{"compound": "TlCuSbSe3", "space_group": "P21/m", "method": "r²SCAN+rVV10", "electrons per atom (filled shells, Tl 6s)": 1.9, "band centre from the Fermi level (filled shells, Tl 6s) [eV]": -4.77, "electrons per atom (filled shells, Tl 6p)": 1.1, "electrons per atom (filled shells, Cu 3d)": 9.7, "band centre from the Fermi level (filled shells, Cu 3d) [eV]": -2.37, "electrons per atom (filled shells, Sb 5s)": 1.8}
{"compound": "CaYPtZn", "space_group": "Amm2", "method": "r2SCAN", "bulk modulus [GPa]": 66}
{"compound": "La10Sn4N3", "space_group": "I4/mmm", "method": "r2SCAN", "mean Bader charge (La) [e]": 1.34, "mean Bader charge (Sn) [e]": -1.97, "mean Bader charge (N) [e]": -1.84}
{"compound": "orthorhombic LaTiO3", "space_group": "Pnma", "method": "r²SCAN+U", "quadrupole coupling size (Ti) [MHz]": 34.4, "highest NQR line (Ti) [MHz]": 6.70}
{"compound": "Na2CdF4", "space_group": "Pbam", "method": "r2SCAN", "distance to the next valence band [eV]": 0.00}
{"compound": "NiGe(BO3)2", "space_group": "R-3", "method": "r²SCAN+U", "volume [Å³ per atom]": 8.6}
{"compound": "Pr3Si2O8Cl", "space_group": "C2/c", "method": "r2SCAN", "mean Bader charge (Pr) [e]": 2.30, "mean Bader charge (Si) [e]": 3.30, "mean Bader charge (O) [e]": -1.59, "mean Bader charge (Cl) [e]": -0.76}
{"compound": "LaMg3Ga2", "space_group": "Immm", "method": "r2SCAN", "resistivity times mean free path along worst axis [×10⁻¹⁶ Ω m²]": 52.8}
{"compound": "Rb2TiSb2Se6", "space_group": "C2/m", "method": "r²SCAN+rVV10", "nearest neighbours (Ti–Se) [Å]": 2.59, "nearest neighbours (Sb–Se) [Å]": 2.83, "nearest neighbours (Rb–Se) [Å]": 3.38}
{"compound": "Bi2FeInO6", "space_group": "R3", "method": "r²SCAN+U", "energy above hull [meV/atom]": 38, "density [g/cm³]": 8.39, "formation energy with spin-orbit coupling [eV/atom]": -1.465}
{"compound": "LaRhSbO", "space_group": "P4/nmm", "method": "r2SCAN", "bulk modulus [GPa]": 87}
{"compound": "Sc5Si2Se2", "space_group": "Cmce", "method": "r2SCAN", "remark": "metallic, and in good metals electrons carry most of the heat", "bulk over shear modulus": 1.66, "longitudinal sound speed [km/s]": 6.12, "transverse sound speed [km/s]": 3.54, "mean sound speed [km/s]": 3.93, "Debye temperature [K]": 436, "minimum lattice thermal conductivity [W/(m K)]": 1.0}